Computed values

zinc blende SiGe, (110)-oriented surface, slab thickness 5.9 Å, H-passivated / PBE / distance between the film's outermost nuclei other than H: 3.902 Å / shortest distance between two atoms other than H: 2.410 Å
diamond cubic Si (Fd-3m), (110) surface, 9.7 Å film, hydrogen-capped / PBE / distance between the film's outermost nuclei other than H: 7.687 Å / shortest distance between two atoms other than H: 2.353 Å
hexagonal SiSn (P6₃mc), (101̄0)-oriented surface, slab thickness 7.3 Å, H-passivated / r2SCAN / distance between the film's outermost nuclei other than H: 4.814 Å / shortest distance between two atoms other than H: 2.588 Å
2H-SiC (P63mc), (10-10) surface, 8.0 Å film, hydrogen-capped / PBE / distance between the film's outermost nuclei other than H: 6.215 Å / shortest distance between two atoms other than H: 1.884 Å
orthorhombic GeSi₃ (Pmn2₁), (100)-oriented surface, slab thickness 7.8 Å, H-passivated / r2SCAN / distance between the film's outermost nuclei other than H: 5.798 Å / shortest distance between two atoms other than H: 2.339 Å
rhombohedral Sn₃Si (R3m), (112̄0)-oriented surface, slab thickness 9.0 Å, H-passivated / PBE / distance between the film's outermost nuclei other than H: 6.919 Å / shortest distance between two atoms other than H: 2.614 Å
lonsdaleite germanium, (112̄0)-oriented surface, slab thickness 8.1 Å, H-passivated / PBE / distance between the film's outermost nuclei other than H: 5.980 Å / shortest distance between two atoms other than H: 2.462 Å
lonsdaleite (carbon), (0001)-oriented surface, slab thickness 8.3 Å, H-passivated / PBEsol / distance between the film's outermost nuclei other than H: 6.724 Å / shortest distance between two atoms other than H: 1.525 Å
orthorhombic SnSi₃ (Pmma), (001)-oriented surface, slab thickness 11.4 Å, H-passivated / PBEsol / distance between the film's outermost nuclei other than H: 9.881 Å / shortest distance between two atoms other than H: 2.341 Å
hexagonal Sn (tin) (P6₃/mmc), (0001)-oriented surface, slab thickness 7.7 Å, H-passivated / PBE / distance between the film's outermost nuclei other than H: 4.652 Å / shortest distance between two atoms other than H: 2.852 Å
2H-germanium carbide, (101̄0)-oriented surface, slab thickness 8.4 Å, H-passivated / PBE / distance between the film's outermost nuclei other than H: 6.529 Å / shortest distance between two atoms other than H: 1.978 Å
trigonal SnSi₂Ge₃ (P3m1), (112̄0)-oriented surface, slab thickness 4.1 Å, H-passivated / PBEsol / distance between the film's outermost nuclei other than H: 2.143 Å / shortest distance between two atoms other than H: 2.340 Å
SnSiGe2 (R3m), (11-20) surface, 6.2 Å film, hydrogen-capped / PBEsol / distance between the film's outermost nuclei other than H: 4.278 Å / shortest distance between two atoms other than H: 2.396 Å
trigonal Si₃Ge₂Sn (P3m1), (112̄0)-oriented surface, slab thickness 4.1 Å, H-passivated / PBE / distance between the film's outermost nuclei other than H: 2.217 Å / shortest distance between two atoms other than H: 2.359 Å
trigonal Si₂GeSn (P3m1), (112̄0)-oriented surface, slab thickness 4.1 Å, H-passivated / r2SCAN / distance between the film's outermost nuclei other than H: 2.131 Å / shortest distance between two atoms other than H: 2.381 Å
orthorhombic GeSi₇ (Cmm2), (010)-oriented surface, slab thickness 9.5 Å, H-passivated / PBE / distance between the film's outermost nuclei other than H: 8.133 Å / shortest distance between two atoms other than H: 2.357 Å